Relaxed structures from a DFT study of an O vacancy near the interface of monoclinic ZrO2(001) on amorphous SiO2

They can include metastable forms and reference structures, such as a clean host or a free molecule. Learned potentials proposed many of the starting structures, and made any amorphous part.

A periodic cell (O177Si39Zr50, charge +1, net moment 1 μB), relaxed in HSE06:
266
Lattice="11.5549 0 0 0.1303 11.6515 0 0 0 26.6745" pbc="T T T"
O 0.496 4.023 0.111
O 8.089 8.795 0.075
O 3.591 11.422 0.131
O 10.657 1.719 0.152
O 1.035 6.602 0.157
O 2.11 8.775 0.343
O 6.266 4.289 0.38
O 9.738 5.385 0.505
O 7.658 0.224 0.615
O 2.844 2.287 0.586
Zr 5.864 11.535 0.694
O 5.229 7.296 0.858
Zr 3.293 6.889 1.028
Zr 9.996 9.105 1.054
Zr 0.841 2.248 1.283
Zr 7.864 4.564 1.307
Zr 4.805 3.286 1.444
Zr 9.212 0.893 1.527
Zr 0.073 5.572 1.644
Zr 6.775 8.054 1.653
Zr 2.518 10.279 1.656
O 1.222 0.303 1.814
O 3.639 4.985 1.778
O 8.404 2.747 1.884
O 5.985 9.888 1.941
O 10.685 7.421 2.005
O 5.547 1.516 2.409
O 10.191 10.798 2.374
O 7.762 6.268 2.451
O 0.906 3.828 2.604
O 3.342 8.518 2.61
O 10.947 1.759 2.797
O 1.729 6.378 2.771
O 8.65 8.753 2.782
O 6.369 4.073 2.886
O 3.954 11.088 2.867
O 1.213 9.823 3.229
O 3.586 2.925 3.272
O 10.345 5.159 3.252
O 8.205 0.601 3.353
O 5.945 7.682 3.528
Zr 0.228 0.02 3.726
Zr 2.654 4.695 3.739
Zr 7.193 2.355 3.782
Zr 9.555 7.073 3.758
Zr 4.913 9.458 3.826
Zr 4.021 1.116 4.087
Zr 8.721 10.409 4.144
Zr 10.946 3.402 4.233
Zr 6.361 5.78 4.215
Zr 1.79 8.043 4.161
O 1.962 0.801 4.443
O 4.363 5.452 4.516
O 6.727 10.13 4.538
O 8.941 3.063 4.574
O 11.322 7.632 4.58
O 5.898 1.367 5.093
O 1.314 3.703 5.149
O 8.264 6.018 5.138
O 10.614 10.684 5.055
O 3.663 8.354 5.197
O 11.266 1.501 5.394
O 6.676 3.828 5.443
O 2.095 6.156 5.421
O 9.055 8.473 5.425
O 4.446 10.831 5.417
O 3.617 2.097 5.944
O 1.368 9.104 5.912
O 10.577 4.457 5.995
O 8.349 11.418 5.977
O 5.995 6.681 6.089
Zr 1.611 1.766 6.357
Zr 8.548 4.102 6.416
Zr 3.957 6.427 6.433
Zr 10.95 8.696 6.398
Zr 6.343 11.063 6.385
Zr 9.974 0.441 6.761
Zr 5.356 2.798 6.781
Zr 0.784 5.124 6.837
Zr 7.759 7.425 6.843
Zr 3.135 9.755 6.797
O 2.173 11.56 7.087
O 9.057 2.28 7.196
O 4.413 4.597 7.192
O 6.788 9.214 7.163
O 11.427 6.934 7.275
O 6.238 1.082 7.712
O 10.951 10.383 7.666
O 1.652 3.402 7.758
O 8.626 5.726 7.802
O 4.02 8.045 7.807
O 0.117 1.302 8.005
O 7.087 3.66 8.048
O 4.837 10.607 7.995
O 2.474 5.97 8.072
O 9.445 8.261 8.088
O 2.001 9.387 8.53
O 8.881 0.099 8.562
O 4.297 2.471 8.586
O 11.236 4.76 8.655
O 6.71 7.103 8.727
Zr 1.1 11.222 8.941
Zr 7.977 1.905 8.973
Zr 3.347 4.262 9.038
Zr 5.717 8.891 9.013
Zr 10.313 6.58 9.137
Zr 4.729 0.622 9.345
Zr 0.154 2.94 9.433
Zr 9.446 9.933 9.403
Zr 7.153 5.269 9.492
Zr 2.506 7.638 9.504
O 2.724 0.263 9.715
O 7.456 9.613 9.787
O 9.716 2.453 9.934
O 5.141 4.937 9.922
O 0.535 7.168 9.969
O 11.326 10.242 10.232
O 6.626 0.87 10.306
O 2.023 3.224 10.357
O 9.018 5.42 10.427
O 4.441 7.82 10.432
O 0.475 1.006 10.616
O 7.402 3.325 10.588
O 5.194 10.316 10.575
O 2.865 5.653 10.681
O 9.782 7.969 10.795
O 4.345 1.646 11.118
O 2.121 8.922 11.144
O 9.037 11.05 11.189
O 11.33 3.919 11.298
Zr 2.331 1.223 11.601
Zr 9.28 3.657 11.649
O 6.75 6.194 11.58
Zr 4.747 5.973 11.694
Zr 7.121 10.552 11.676
Zr 0.11 8.315 11.776
Zr 6.171 2.229 11.851
Zr 3.874 9.549 11.949
Zr 10.833 11.636 11.898
Zr 1.566 4.638 12.089
O 7.589 8.847 12.441
O 3.041 11.234 12.372
Zr 8.467 7.111 12.484
O 5.036 3.886 12.557
O 1.473 6.936 12.619
O 11.084 9.915 12.734
O 7.25 0.694 12.936
O 9.692 1.658 12.879
O 2.571 2.922 12.916
O 4.015 7.776 13.042
O 7.675 3.094 13.099
O 9.412 4.999 13.124
O 5.491 10.622 13.139
O 0.689 0.624 13.227
O 3.301 5.453 13.325
O 10.562 7.122 13.258
Si 4.031 3.126 13.61
Si 2.729 6.946 13.635
O 4.805 1.617 13.656
Si 8.294 1.72 13.711
O 0.456 4.831 13.679
Si 10.652 5.62 13.984
Si 5.057 0.069 14.289
O 1.597 9.886 14.315
O 8.152 7.017 14.456
Si 0.827 11.347 14.542
O 3.953 3.564 15.117
O 2.312 7.472 15.108
O 10.874 11.067 15.115
O 3.925 11.189 15.096
O 8.216 1.684 15.332
O 6.154 0.245 15.445
O 10.451 5.356 15.566
Si 1.648 8.871 15.595
O 9.095 9.145 15.682
O 1.5 0.357 15.802
Si 8.338 7.711 15.89
O 0.12 8.739 16.08
Si 10.473 9.843 16.114
Si 6.914 1.373 16.302
Si 2.932 11.205 16.353
O 6.018 2.72 16.52
Si 4.634 3.582 16.571
O 6.893 7.924 16.552
O 2.539 9.66 16.704
O 4.822 5.146 16.907
Si 10.357 5.821 17.109
O 9.149 6.889 17.054
O 0.201 6.506 17.531
O 3.442 0.301 17.616
O 3.535 2.945 17.558
O 10.354 10.437 17.592
O 7.241 0.74 17.75
O 4.653 7.725 17.714
Si 6.147 8.364 17.897
Si 4.242 6.179 18.018
O 6.362 9.954 18.015
O 2.658 6.03 18.19
O 10.134 4.663 18.261
Si 3.106 1.666 18.429
O 1.536 1.66 18.772
Si 1.211 6.406 18.778
Si 7.101 11.163 18.801
Si 10.159 10.707 19.158
O 6.689 7.736 19.303
O 4.974 5.727 19.382
O 8.555 10.789 19.434
O 10.806 0.417 19.533
O 1.302 7.819 19.532
O 4.024 1.712 19.74
Si 10.824 4.398 19.737
O 0.63 5.28 19.787
Si 0.413 1.463 19.926
O 10.86 9.514 20.011
O 6.051 11.52 19.976
O 11.21 2.874 20.07
Si 6.168 6.471 20.157
O 7.398 5.462 20.372
Si 0.766 8.984 20.483
O 1.865 10.187 20.463
Si 4.855 0.788 20.76
O 9.837 4.837 20.947
O 1.202 0.949 21.271
O 5.804 1.749 21.641
Si 8.375 5.013 21.572
O 5.53 6.865 21.606
Si 2.235 11.277 21.616
O 3.836 11.614 21.596
O 0.679 8.446 22.017
O 5.27 4.255 22.121
O 7.784 3.609 22.194
Si 6.28 3.038 22.458
Si 5.11 5.757 22.705
O 8.374 6.217 22.691
O 1.763 10.593 23.04
O 3.627 5.871 23.281
Si 0.764 9.322 23.37
O 10.822 9.827 23.708
O 6.118 2.564 24.011
O 6.12 5.923 23.964
Si 7.52 6.7 23.988
O 7.244 8.273 24.244
O 10.35 0.594 24.421
O 11.418 2.898 24.527
O 1.793 4.635 24.532
O 8.456 10.493 24.627
O 3.629 1.508 24.726
Si 3.271 5.233 24.728
O 1.18 8.446 24.67
O 10.844 5.408 24.791
Si 10.033 10.725 24.773
Si 4.893 2.519 25.036
O 4.233 3.985 25.169
Si 0.387 4.287 25.163
Si 11.281 1.516 25.31
O 8.343 6.207 25.3
Si 7.432 9.465 25.337
O 1.234 1.018 25.781
Si 9.875 6.222 25.776
O 3.405 6.347 25.838
O 6.122 10.257 25.829
O 10.51 7.726 25.971
Si 2.858 1.1 26.093
Si 0.767 8.102 26.214
O 10.419 10.522 26.334
O 5.346 1.909 26.491

A periodic cell (O177Si39Zr50), relaxed in HSE06:
266
Lattice="11.5549 0 0 0.1303 11.6515 0 0 0 26.6745" pbc="T T T"
O 10.63 1.817 0.141
O 0.539 4.102 0.084
O 8.004 8.898 0.12
O 3.545 11.447 0.129
O 1.113 6.796 0.237
O 2.613 8.78 0.254
O 6.227 4.233 0.364
O 2.812 2.31 0.55
O 7.573 0.273 0.608
O 9.726 5.325 0.552
Zr 5.806 11.515 0.672
O 5.334 7.2 0.861
Zr 3.395 6.873 1.006
Zr 10.075 9.051 0.961
Zr 0.82 2.269 1.269
Zr 7.838 4.522 1.286
Zr 9.219 0.807 1.447
Zr 4.785 3.254 1.432
Zr 0.124 5.634 1.605
Zr 6.828 8.055 1.675
Zr 2.513 10.257 1.654
O 1.218 0.325 1.806
O 3.656 4.954 1.794
O 8.392 2.709 1.855
O 5.94 9.857 1.925
O 10.731 7.421 2.033
O 5.524 1.493 2.397
O 10.213 10.792 2.407
O 7.78 6.232 2.467
O 0.919 3.834 2.582
O 3.345 8.491 2.66
O 10.937 1.768 2.784
O 1.757 6.361 2.806
O 8.692 8.736 2.755
O 6.372 4.049 2.879
O 3.936 11.076 2.855
O 8.206 0.569 3.311
O 3.573 2.898 3.27
O 10.406 5.176 3.266
O 1.234 9.822 3.254
O 5.968 7.673 3.551
Zr 0.221 0.019 3.698
Zr 7.219 2.322 3.738
Zr 2.665 4.683 3.73
Zr 9.581 7.056 3.745
Zr 4.917 9.439 3.815
Zr 4.024 1.101 4.072
Zr 8.753 10.393 4.112
Zr 10.956 3.409 4.196
Zr 6.38 5.758 4.204
Zr 1.808 8.029 4.164
O 1.966 0.792 4.447
O 4.378 5.442 4.52
O 6.744 10.124 4.517
O 8.947 3.062 4.555
O 11.338 7.628 4.597
O 5.908 1.353 5.075
O 1.316 3.689 5.139
O 8.28 6.001 5.144
O 10.629 10.666 5.064
O 3.682 8.337 5.22
O 11.267 1.487 5.383
O 6.686 3.816 5.438
O 2.108 6.139 5.438
O 9.062 8.459 5.42
O 4.456 10.815 5.408
O 3.628 2.087 5.941
O 1.385 9.086 5.932
O 10.587 4.441 5.995
O 8.364 11.421 5.955
O 6.013 6.661 6.097
Zr 1.616 1.755 6.333
Zr 8.559 4.094 6.397
Zr 3.974 6.417 6.426
Zr 10.962 8.69 6.388
Zr 6.363 11.056 6.353
Zr 9.986 0.431 6.741
Zr 5.368 2.786 6.757
Zr 0.791 5.113 6.821
Zr 7.773 7.414 6.827
Zr 3.149 9.746 6.792
O 2.184 11.553 7.088
O 9.067 2.27 7.189
O 4.422 4.583 7.191
O 6.801 9.206 7.155
O 11.433 6.922 7.278
O 6.252 1.077 7.699
O 10.963 10.38 7.669
O 1.661 3.399 7.752
O 8.638 5.718 7.806
O 4.034 8.037 7.817
O 0.127 1.299 8
O 7.1 3.655 8.043
O 4.853 10.602 7.988
O 2.489 5.965 8.077
O 9.457 8.257 8.087
O 2.018 9.382 8.538
O 8.887 0.09 8.554
O 4.311 2.461 8.58
O 11.243 4.752 8.66
O 6.724 7.097 8.731
Zr 1.11 11.215 8.928
Zr 7.989 1.899 8.956
Zr 3.357 4.251 9.023
Zr 5.731 8.885 8.999
Zr 10.326 6.575 9.126
Zr 4.743 0.615 9.326
Zr 0.165 2.932 9.418
Zr 9.458 9.931 9.389
Zr 7.166 5.26 9.477
Zr 2.52 7.629 9.493
O 2.737 0.253 9.712
O 7.47 9.607 9.785
O 9.726 2.447 9.935
O 5.153 4.934 9.918
O 0.546 7.167 9.967
O 11.335 10.232 10.232
O 6.635 0.862 10.296
O 2.03 3.214 10.35
O 9.024 5.421 10.44
O 4.45 7.811 10.436
O 0.485 0.997 10.61
O 7.412 3.318 10.581
O 5.206 10.307 10.571
O 2.873 5.641 10.677
O 9.792 7.961 10.798
O 4.356 1.638 11.11
O 2.13 8.92 11.145
O 9.043 11.049 11.184
O 11.34 3.915 11.298
Zr 2.345 1.214 11.584
Zr 9.291 3.659 11.643
O 6.759 6.189 11.587
Zr 4.757 5.971 11.68
Zr 7.131 10.544 11.665
Zr 6.18 2.224 11.835
Zr 0.119 8.317 11.766
Zr 3.88 9.544 11.94
Zr 10.839 11.632 11.887
Zr 1.574 4.631 12.076
O 7.607 8.84 12.438
O 3.052 11.232 12.378
Zr 8.482 7.103 12.468
O 5.043 3.875 12.55
O 1.481 6.935 12.612
O 11.088 9.915 12.735
O 7.252 0.692 12.932
O 9.697 1.65 12.885
O 2.574 2.915 12.903
O 4.021 7.782 13.047
O 7.679 3.093 13.09
O 9.435 4.981 13.144
O 5.503 10.611 13.138
O 0.686 0.617 13.226
O 3.313 5.452 13.316
O 10.575 7.116 13.254
O 4.802 1.605 13.65
Si 4.034 3.114 13.594
Si 2.737 6.942 13.626
Si 8.295 1.721 13.704
O 0.478 4.829 13.681
Si 10.676 5.62 13.989
Si 5.057 0.06 14.281
O 1.595 9.876 14.313
O 8.166 7.01 14.452
Si 0.823 11.336 14.535
O 3.944 3.553 15.101
O 2.314 7.46 15.103
O 10.878 11.058 15.131
O 3.933 11.166 15.097
O 8.205 1.695 15.328
O 6.147 0.252 15.443
O 10.505 5.389 15.586
Si 1.645 8.857 15.588
O 9.089 9.145 15.69
O 1.504 0.35 15.79
Si 8.339 7.705 15.883
O 0.115 8.718 16.067
Si 10.475 9.829 16.121
Si 6.902 1.385 16.295
Si 2.929 11.191 16.344
O 6.002 2.731 16.521
O 6.89 7.91 16.542
Si 4.609 3.583 16.559
O 2.529 9.649 16.701
O 4.764 5.152 16.891
Si 10.372 5.844 17.129
O 9.147 6.891 17.056
O 3.509 2.938 17.539
O 3.427 0.291 17.612
O 0.194 6.548 17.6
O 10.368 10.4 17.61
O 7.23 0.751 17.744
O 4.653 7.729 17.714
Si 6.15 8.363 17.886
Si 4.234 6.186 18.025
O 6.368 9.954 17.99
O 10.137 4.681 18.276
O 2.654 6.072 18.257
Si 3.085 1.66 18.415
O 1.516 1.661 18.761
Si 1.202 6.425 18.849
Si 7.09 11.166 18.787
Si 10.152 10.697 19.17
O 6.695 7.746 19.295
O 5.016 5.711 19.353
O 8.544 10.796 19.423
O 10.8 0.411 19.531
O 4.008 1.713 19.721
O 1.269 7.807 19.659
Si 10.811 4.401 19.758
O 0.63 5.262 19.819
Si 0.399 1.466 19.923
O 6.027 11.51 19.954
O 11.181 2.868 20.064
O 10.832 9.518 20.056
Si 6.181 6.479 20.152
O 7.421 5.493 20.397
O 1.837 10.196 20.513
Si 0.73 9.001 20.576
Si 4.843 0.793 20.741
O 9.833 4.838 20.976
O 1.196 0.975 21.267
O 5.808 1.759 21.592
Si 8.371 5.018 21.61
O 5.504 6.873 21.579
Si 2.223 11.306 21.644
O 3.828 11.632 21.59
O 5.254 4.259 22.084
O 0.619 8.527 22.125
O 7.766 3.605 22.194
Si 6.257 3.04 22.441
Si 5.072 5.76 22.672
O 8.354 6.19 22.755
O 1.761 10.666 23.081
O 3.585 5.885 23.228
Si 0.782 9.393 23.488
O 6.054 5.913 23.946
O 10.866 9.905 23.909
O 6.077 2.533 23.977
Si 7.473 6.64 24.057
O 7.244 8.216 24.319
O 10.257 0.682 24.433
O 11.387 2.965 24.511
O 1.728 4.718 24.461
O 8.406 10.482 24.585
O 3.576 1.476 24.69
Si 3.233 5.23 24.675
O 1.29 8.525 24.743
O 10.784 5.472 24.833
Si 9.949 10.821 24.845
Si 4.841 2.489 24.995
O 4.168 3.948 25.054
Si 0.349 4.362 25.148
Si 11.234 1.589 25.299
O 8.213 6.02 25.364
Si 7.388 9.474 25.35
O 1.18 1.049 25.757
Si 9.754 6.2 25.835
O 3.442 6.273 25.835
O 6.062 10.283 25.773
Si 2.811 1.108 26.074
O 10.156 7.723 26.053
Si 1.055 8.395 26.386
O 5.286 1.891 26.454
O 10.181 10.757 26.456
